Computed values

monoclinic HfO2, space group P21/c, with Ca on 6.25% and Ta on 12.5% of cation sites (stress-free, Hf26Ta4Ca2O64 SQS supercell, one configuration) was studied in r2SCAN+rVV10, where its mean Bader charge of Ta equals 3.02 e, its mean Bader charge of Hf equals 2.72 e, its mean Bader charge of Ca equals 1.57 e and its mean Bader charge of O equals -1.34 e.